compound, symmetry, case, functional, result
Zr₂NiZn₃, P6₃/mmc, -, r2SCAN, cell parameter a 5.121 Å; unit-cell parameter c 8.269 Å; theoretical density 7.734 g/cm^3; average nearest-neighbour interatomic distance 2.656 Å; smallest interatomic separation 2.534 Å
BaLaAl₂Ge₂, P3̄m1, "substitutional Ni on the Al site (NiAl), 1-in-8 replacement", r2SCAN, cell parameter a 4.291 Å; unit-cell parameter c 9.675 Å; average distance from the dopant site to its 3 nearest neighbors 2.366 Å; relative change in volume per atom -1.020 %
Co₆Al₅CdSi₃, P31m, pair in the far arrangement, r2SCAN, cell parameter a 6.714 Å; unit-cell parameter c 10.05 Å; minimum distance between the two cadmium atoms 5.024 Å
TiV3C2P2, P3m1, -, r2SCAN, cell parameter a 3.092 Å; unit-cell parameter c 10.98 Å; theoretical density 5.234 g/cm^3; average nearest-neighbour interatomic distance 2.166 Å; mean interatomic distance between phosphorus and its 6 nearest neighbouring atoms 2.438 Å
Y₅Zr₃N₈, R3̄m, -, r2SCAN, cell parameter a 6.719 Å; unit-cell parameter c 16.55 Å
CsK₂I₃, I4/mmm, -, r2SCAN, cell parameter a 5.234 Å; unit-cell parameter c 21.97 Å; theoretical density 3.267 g/cm^3; average nearest-neighbour interatomic distance 3.568 Å; mean interatomic distance between iodine and its 6 nearest neighbouring atoms 3.688 Å
WCr3Al2C2, P3m1, -, PBEsol, cell parameter a 2.865 Å; unit-cell parameter c 12.85 Å; theoretical density 7.598 g/cm^3; average nearest-neighbour interatomic distance 2.142 Å; smallest interatomic separation 1.942 Å
V2SiO5, I41/amd, "Ge substituting for Si, 1 in 4", r2SCAN, cell parameter a 5.401 Å; unit-cell parameter c 12.44 Å; average distance from the dopant site to its 4 nearest neighbors 1.727 Å; relative change in volume per atom 1.598 %